rhombohedral As2CaLi4 (space group R-3m, no. 166) | PET-OMat-S+D3(BJ) (machine-learned potential) | Hill shear modulus 42.02 GPa | VRH Young's modulus 96.05 GPa | second-order elastic constant C11 112.3 GPa | second-order elastic constant C12 14.67 GPa | second-order elastic constant C13 14.16 GPa | second-order elastic constant C33 94.25 GPa
rhombohedral Ga3Hf2Ni (space group R-3m, no. 166) | PET-OMat-S (machine-learned potential) | Hill shear modulus 77.99 GPa | VRH Young's modulus 195.1 GPa | second-order elastic constant C11 224.7 GPa | second-order elastic constant C12 77.03 GPa | second-order elastic constant C13 78.70 GPa | second-order elastic constant C33 258.1 GPa
NiGa2Al6 (space group P-62m) | PET-OMat-S (machine-learned potential) | Hill shear modulus 32.12 GPa | VRH Young's modulus 84.47 GPa | second-order elastic constant C11 130.7 GPa | second-order elastic constant C12 49.52 GPa | second-order elastic constant C13 58.09 GPa | second-order elastic constant C33 96.43 GPa
monoclinic ordered K2Sn0.5Ge0.5SeTe (space group Pm, no. 6) | PET-OMat-S+D3(BJ) (machine-learned potential) | Hill shear modulus 7.78 GPa | VRH Young's modulus 20.15 GPa | polycrystalline Poisson's ratio ν (Hill average) 0.295 | longitudinal sound velocity v_l (polycrystalline) 2.789 km s⁻¹ | v_t (polycrystal) 1.503 km s⁻¹ | Debye temperature derived from elastic moduli 150.3 K